Calculated properties

Task: estimate the r2SCAN meta-GGA result for the weberite-type Na2Te2O7(110) surface.
Answer: surface energy 1.02 J m⁻²

Task: estimate the r2SCAN meta-GGA result for the Sc3Al5O12(110) surface [Ia-3d].
Answer: surface energy 2.26 J m⁻²

Task: estimate the r2SCAN meta-GGA result for the monazite-type BiPO4(001) surface [P21/c].
Answer: surface energy 0.49 J m⁻²

Task: estimate the r2SCAN meta-GGA result for the Nb5Bi(010) surface [Cmmm].
Answer: surface energy 1.46 J m⁻²

Q: What does r2SCAN meta-GGA give for the Sc2IrGa(110) surface [Fm-3m]?
A: The surface energy is 1.35 J m⁻².

Q: What does r2SCAN meta-GGA give for the MgZn3Se4(001) surface [I-42m]?
A: The surface energy is 0.57 J m⁻².

Task: estimate the r²SCAN+rVV10 result for the BaSnSb2(312) surface [I4/mcm].
Answer: surface energy 0.61 J m⁻²

Q: What does r2SCAN meta-GGA give for the VFe4Co(20-21) surface [P3m1]?
A: The surface energy is 2.79 J m⁻².

Task: estimate the r2SCAN meta-GGA result for the (310) face of Y2MnO4(AsO4) [I-4m2].
Answer: surface energy 0.83 J m⁻²

Task: estimate the r2SCAN meta-GGA result for the Hf2Pt3Zn(0001) surface [P-3m1].
Answer: surface energy 1.29 J m⁻²

Q: What does r2SCAN meta-GGA give for the Ta7W5(120) surface [Cmmm]?
A: The surface energy is 3.13 J m⁻².

Q: What does r²SCAN+rVV10 give for the Ca2Ni2Cu(010) surface [Cmce] (NSP calculation)?
A: The surface energy is 1.01 J m⁻².

Q: What does r2SCAN meta-GGA give for the BaPd3Au2(21-30) surface [P6/mmm]?
A: The surface energy is 1.14 J m⁻².

Q: What does r²SCAN+rVV10 give for the Pt4Au5(107) surface [I4/mmm]?
A: The surface energy is 1.65 J m⁻².

Task: estimate the r²SCAN+rVV10 result for the K2Si2S5(130) surface [C2/c].
Answer: surface energy 0.30 J m⁻²

Q: What does r2SCAN meta-GGA give for the CuCdGaS3(100) surface [Cm] (remark: may be polar)?
A: The surface energy is 0.59 J m⁻².